- adsorbate-free Mo(110) against non-crystalline Si3N4 with 4.3 NH2 and 4.3 NH per square nanometre, initial uptake of bis(tert-butylimido)bis(dimethylamido)molybdenum after the inhibitor aniline (100 Pa; a layer with a one-molecule gap in each cell wherever it stays), precursor partial pressure 10 Pa: transition-state theory on optB88-vdW//r²SCAN+rVV10 (no better than guessing on published processes) (remark: r2SCAN+rVV10 missed its lab check on sticking probabilities; first steps on ideal surfaces, not a film's selectivity; one patch of a glass that a learned potential made; the limits are for a further step that takes 1 s or no time; the slab has a lower form; this approach missed its lab check on selectivity; uptake on Mo(110) is rough) lower limit of log10 of the uptake rate on Mo(110) over that on Si3N4 (250 °C) -1.0, lower limit of log10 of the uptake rate on Mo(110) over that on Si3N4 (350 °C) -3.2, upper limit of log10 of the uptake rate on Mo(110) over that on Si3N4 (250 °C) 3.4, upper limit of log10 of the uptake rate on Mo(110) over that on Si3N4 (350 °C) 2.7
- the gas-phase dissociation AlCl(NiPr2)⁻ → Al(NiPr2) + Cl⁻: ωB97M-V//ωB97X-D3(BJ) (remark: not checked against measurements) dissociation energy at 0 K 1.44 eV
- reaction AlCpI2* → AlCpI* + I* on Al-terminated Al3Ti(110): rev-vdW-DF2 (remark: this method missed its lab check; no saddle was found on the path; the top lies below the separated reactants or products) energy of the proposed path's top above the adsorbed reactant 0.00 eV, energy of the proposed path's top relative to the gas-phase reactant -2.43 eV
- clean C54 TiSi2(001) versus amorphous HfO2 with 6.7 OH groups per nm², initial uptake of tetrakis(dimethylamido)hafnium after the inhibitor butylphosphonic acid (100 Pa; a layer with a one-molecule gap in each cell wherever it stays), precursor partial pressure 10 Pa: transition-state theory on r²SCAN+rVV10 (no better than guessing on published processes) (remark: this method missed its lab check on sticking probabilities; first steps on ideal surfaces, not a film's selectivity; one patch of a glass that a learned potential made; the slab has a lower form; this approach missed its lab check on selectivity; uptake on HfO2 may be too high; uptake on TiSi2(001) is rough) log10 of the uptake rate on TiSi2(001) over that on HfO2 (150 °C) -5.2, log10 of the uptake rate on TiSi2(001) over that on HfO2 (250 °C) -5.4
- amorphous InGaZnO4 of low density (4.75 g/cm³), In atom (bonded to 6 O at 2.08 to 2.31 Å), defect-free, quenched sample 7: LAK on r²SCAN geometries (remark: such values missed their lab check, which had only other elements; a learned potential made the glass) quadrupole coupling C_Q of ¹¹⁵In 143 MHz
- H-covered NiAl(110) (CsCl structure type), 7.5 H atoms nm⁻², random deposition followed by annealing, 2 structures sampled and averaged, surface repeat unit of 93 Å²: r²SCAN + Boltzmann transport (remark: this method missed its lab check on pure metals; the samples are probably one ordered structure) diffuseness 1 - p of electron scattering (share of drift momentum lost, 0 if specular) 0.783, added resistivity times thickness per surface of a thick film (averaged over current directions) 10.85 μΩ cm nm, added resistivity times thickness per surface of a thick film (current along [001]) 8.05 μΩ cm nm, added resistivity times thickness per surface of a thick film (current along [1-10]) 13.65 μΩ cm nm
- AlH2(N(CH3)2) adsorbed on Al/Ir-terminated IrAl(110): rev-vdW-DF2 (remark: this method missed its lab check on binding energies; a bond is so stretched that an adsorbate may be little more than its pieces) harmonic free energy of adsorption at 10 Pa (200 °C) -2.38 eV, harmonic free energy of adsorption at 10 Pa (300 °C) -2.13 eV, harmonic free energy of adsorption at 10 Pa (400 °C) -1.89 eV
- copper incorporated at one Si lattice site 2.5 Å beneath the Si-terminated (112) surface of WSi2 (tetragonal): rev-vdW-DF2 (remark: this method missed its lab check on pure metals) substitution energy (Cu taken from solid Cu, Si returned to solid Si) 1.23 eV, segregation energy (from the like site 4.4 Å deep, negative if this site is favored) -0.30 eV
- amorphous SiO2 with 4.1 OH per nm², reaction O-H* + TaCl5 → O-TaCl4* + HCl, 1.45 nm² cell, gas at 10 Pa: transition-state theory on optB88-vdW//r²SCAN+rVV10 (remark: r2SCAN+rVV10 missed its lab check on sticking probabilities; a lower path may exist; one patch of a glass that a learned potential made; the saddle may be that of another motion; the slab has a lower form) Arrhenius activation energy of the reaction from the adsorbed state (250 °C) 0.65 eV, log10 of the rate constant of the reaction from the adsorbed state in s⁻¹ (250 °C) 8.8, log10 of the reverse rate constant in s⁻¹ (250 °C) 7.7, log10 of the reaction probability per collision (250 °C) 0.0
- AlN (space group F-43m), γ-line for a rigid shift of 1/6[11-2] on the (111) plane, twinning-type slip in the glide set, adjacent to an intrinsic stacking fault: PBEsol on r²SCAN geometries (remark: not checked against measurements) unstable stacking fault energy (relaxed only along the normal, relative to the perfect crystal) 2103 mJ/m², fault energy after the whole slip (relaxed only along the normal, relative to the perfect crystal) -156 mJ/m²
- H-covered Si(001)-2×1, with its top three layers of Ge, reaction H* + H* → H2(g) (recombinative desorption) with one atom from each of two neighbouring top atoms that aren't dimerised (GeH-H and GeH-H), in-plane supercell area 2.36 nm²: transition-state theory on HSE06-D3(BJ)//r²SCAN+rVV10 (remark: r2SCAN+rVV10 missed its lab check on barriers; a lower path may exist) log10 of the rate constant of crossing the barrier in s⁻¹ (400 °C) -0.6, log10 of the rate constant of crossing the barrier in s⁻¹ (600 °C) 3.1, log10 of the rate constant of crossing the barrier in s⁻¹ (800 °C) 5.5, log10 of the rate constant of crossing the barrier in s⁻¹ (1000 °C) 7.1
- polar orthorhombic (Pca21) Hf0.5Zr0.5O2 with Si on 6.25% of the cation sites, (001) film at -2% biaxial strain, one quasi-random Hf15Zr15Si2O64 cell, lowest unconstrained path found for polarization reversal in 32 formula units: HSE06 on r²SCAN+rVV10 geometries (remark: not checked against measurements; the path passes a structure below both polar states) switching barrier 2.4 meV per formula unit
- Si vacancy with added H near the interface of SiO2 on Si(001) (model 3), 3.4 Å deep in Si, measured from interface 1: HISS (remark: one site in one model; includes a wider rearrangement of the stack; not checked against measurements) binding energy (positive if bound) relative to a free H atom (charge -1 before and after) 3.06 eV, binding energy (positive if bound) relative to a free H atom (charge -2 before and after) 2.94 eV, binding energy (positive if bound) relative to a free H atom (Fermi level at the CBM of Si) 3.06 eV
- gas-phase reaction Ru(MeCp)(dmpd) + H2 → Ru(MeCp)H + Hdmpd, dmpd: 2,4-dimethylpentadienyl: ωB97M(2)//PBE0-D3(BJ) (remark: not checked against measurements) reaction enthalpy at 298 K 307.8 kJ/mol
- Me-amd adsorbed on Ru(10-15), Me-amd: N,N'-dimethylacetamidinate: rev-vdW-DF2 (remark: this method missed its lab check) formation energy (against CH4(g), NH3(g) and H2(g)) 1.92 eV
- the gas-phase dissociation HfCl2Br⁺ → HfClBr⁺ + Cl: ωB97M-V//ωB97X-D3(BJ) (remark: not checked against measurements) dissociation energy at 0 K 4.94 eV